Crystal  System  Theory  Remark  Change in apparent activation energy relative to the clean surface, both measured from the gas phase [eV]
reaction Ru(CH3C(O)CHC(CH2)O)(acac)2* → Ru(acac)2* + CH3C(O)CHC(CH2)O* on Ru(0001) precovered with 15.7 Si per nm²  1.59 nm² cell, acac: acetylacetonate  optB88-vdW//rev-vdW-DF2  the same calculation in rev-vdW-DF2 missed its lab check on clean surfaces' barriers; the search may have missed a lower arrangement of the layer; it binds differently on the clean surface; the clean surface's cell may differ in width  0.81